DFT results

[r2SCAN meta-GGA] PdAu2Zn2 (space group R-3m): zz component of the Pd electric-field-gradient tensor in its principal axis system = -3.10 ×10²¹ V/m², Pd quadrupolar asymmetry parameter ηQ = 0.05, absolute value of eQV_zz/h at the palladium nucleus = 49.4 MHz, frequency of the uppermost Pd NQR line = 14.8 MHz, zz component of the Zn electric-field-gradient tensor in its principal axis system = 3.17 ×10²¹ V/m², Zn quadrupolar asymmetry parameter ηQ = 0.01
[r2SCAN meta-GGA] ordered Sr0.75Ca0.25Zn2 (space group R3m): zz component of the Ca electric-field-gradient tensor in its principal axis system = 0.08 ×10²¹ V/m², Ca quadrupolar asymmetry parameter ηQ = 0.00, absolute value of eQV_zz/h at the calcium nucleus = 0.080 MHz, frequency of the uppermost Ca NQR line = 0.017 MHz
[r2SCAN meta-GGA] Nb6WPt (space group I4/mmm): zz component of the W electric-field-gradient tensor in its principal axis system = -39.9 ×10²¹ V/m², W quadrupolar asymmetry parameter ηQ = 0.00
[r2SCAN meta-GGA] YZnAl (space group Ima2): zz component of the Al electric-field-gradient tensor in its principal axis system = 1.21 ×10²¹ V/m², Al quadrupolar asymmetry parameter ηQ = 0.60, absolute value of eQV_zz/h at the aluminum nucleus = 4.27 MHz, frequency of the uppermost Al NQR line = 1.21 MHz